Computed values

* Al(iPr-amd)(CH3)2 adsorbed on Al-terminated θ-CuAl2(001), iPr-amd: N,N'-diisopropylacetamidinate: detailed balance with unit sticking on r²SCAN+rVV10//rev-vdW-DF2 (remark: the same calculation in rev-vdW-DF2 missed its lab check on binding energies) log₁₀ of the desorption rate coefficient in s⁻¹ at 200 °C 10.3, log₁₀ of the desorption rate coefficient in s⁻¹ at 300 °C 12.4, log₁₀ of the desorption rate coefficient in s⁻¹ at 400 °C 13.8
* CH2NH adsorbed on Si-terminated C49-TiSi2(021) (axes a < c < b): detailed balance with unit sticking on optB88-vdW//rev-vdW-DF2 (remark: the same calculation in rev-vdW-DF2 missed its lab check on binding energies; the surface itself rearranges) log₁₀ of the desorption rate coefficient in s⁻¹ at 200 °C -1.7, log₁₀ of the desorption rate coefficient in s⁻¹ at 300 °C 1.7, log₁₀ of the desorption rate coefficient in s⁻¹ at 400 °C 4.1